Simulation summary

Q: What does PBEsol give for Nb3AsTe3 (P63/m)?
A: The DOS within ~0.4 eV of EF is 0.436 states/eV per atom.

Task: estimate the r2SCAN result for CuZnOS (P3m1).
Answer: DOS within ~0.2 eV of EF 0.416 states/eV per atom and Fermi velocity averaged over the Fermi surface 3.620 10⁵ m/s

Task: estimate the PBEsol result for Sb at the Cu position (SbCu) in Cu₃Pt (Pm3̄m, #221) (1 in 24).
Answer: DOS within ~0.4 eV of EF 0.336 states/eV per atom

Task: estimate the N12 result for ordered Mg₀.₅Hg₀.₅Te(110) surface (I4̄2d, #122) (9.1 Å film).
Answer: electron affinity (EA) 3.63 eV

Q: What does HSE06 give for a neutral vacant In site (VIn) (6-fold site) in ordered Cd₀.₅Zn₀.₅In₂O₄ (C2/m, #12) (28-atom cell)?
A: The calculated largest energy gap near the Fermi level is 0.456 eV, the calculated energy gap between occupied and unoccupied states is 0.000 eV, the total magnetic moment per cell is 3 μ_B and the maximum atom-resolved spin moment is 0.587 μ_B.

Q: What does OFR2 give for Al substituting for Sn (site 1 of 3) in Ba2Ir3AgSn4 (C222) (1 in 12) (remark: doubtful: it includes the strain energy of another functional's geometry)?
A: The energy of substitution is -0.07 eV.

Task: estimate the HSE06 result for a neutral vacant Sc site (VSc) in AlInScY (P4mm, #99) (32-atom cell, from the pure elements) (remark: doubtful: it includes the strain energy of another functional's geometry).
Answer: E_f 1.04 eV

Task: estimate the PBEsol result for neutral interstitial Hf (Hfᵢ) in HfMg₃Zr₁₂ (P4/mmm, #123) (32-atom cell, from the pure elements).
Answer: E_f 4.07 eV

Q: What does HSE12 give for a freestanding sheet of BiHO₆Se₂ (Cmc2₁, #36) (1 layer)?
A: The calculated minimum direct energy gap is 5.540 eV.

Task: estimate the SevenNet-l3i5 (machine-learned potential) result for the (10-11) surface of LaV6Sn6 (P6/mmm) (4.2 Å film).
Answer: γ_surf 1.12 J m-2

Task: estimate the LDA result for In₂Mg₄N(110) surface (I4₁/amd, #141) (6.2 Å film).
Answer: workfunction 3.94 eV

Q: What does PBEsol give for RuSi₃Sr(100) surface (I4mm, #107) (6.3 Å film)?
A: The DOS within ~0.2 eV of EF is 0.580 states/eV per atom.

Task: estimate the WC result for a slab cut parallel to the (001) plane of AgBS₂ (about 9 Å thick (on the ordered crystal's own axes)).
Answer: ionisation energy 5.94 eV

Task: estimate the MACE-MPA-0 (machine-learned potential) result for CHf₂N₂Nb (I4mm, #107).
Answer: formation energy per atom -1.34 eV atom⁻¹

Q: What does HSE06 give for ordered Cd₀.₂Hg₀.₈Se₀.₂Te₀.₈(010) surface (Imm2, #44) (9.1 Å film)?
A: The calculated energy gap is 1.33 eV.

Task: estimate the HSE06 result for As₂GaInORb₂ (Cm, #8).
Answer: average electron effective mass 0.17 mₑ

Q: What does mBEEF give for Fe₃Ni (R3̄m, #166)?
A: The DOS within ~0.4 eV of EF is 0.657 states/eV per atom, the spin polarization ratio near the Fermi energy is -56.09 % and the maximum atom-resolved spin moment is 2.776 μ_B.

Task: estimate the r2SCAN result for Cu substituting for Fe in FeCo5 (P-62m) (1 in 6).
Answer: DOS within ~0.4 eV of EF 0.871 states/eV per atom, spin polarization ratio near the Fermi energy -68.17 %, total magnetic moment per cell 64.68 μ_B and maximum atom-resolved spin moment 2.874 μ_B

Task: estimate the LDA result for Li at the Mg position (LiMg) in LaMg₂Pt (Cmcm, #63) (1 in 12).
Answer: DOS within ~0.4 eV of EF 0.601 states/eV per atom

Task: estimate the r2SCAN result for CaIrMnO₄ (P2/m, #10).
Answer: mean bond length at the Ca site for 6-fold coordination 2.370 angstrom and mean bond length at the Mn site for 6-fold coordination 2.063 angstrom

Task: estimate the r2SCAN result for Ga at the Al position (GaAl) in Al₂NTi₆ (P3̄m1, #164) (1 in 6).
Answer: DOS within ~0.4 eV of EF 0.903 states/eV per atom

Task: estimate the r2SCAN result for AuGe₂In₃Sr₃(101̄0) surface (P6̄2m, #189) (6.5 Å film).
Answer: DOS within ~0.2 eV of EF 0.935 states/eV per atom

Q: What does PBEsol give for ordered Sn₀.₂₅Si₀.₇₅ (Cm, #8) (remark: doubtful: the gap is so narrow that the bands may be crossed or inverted)?
A: The calculated energy gap is 0.08 eV.

Task: estimate the r2SCAN result for neutral O in an interstitial position (Oᵢ) in CuI₃ (P1̄, #2) (32-atom cell, Cu-rich).
Answer: E_f 0.27 eV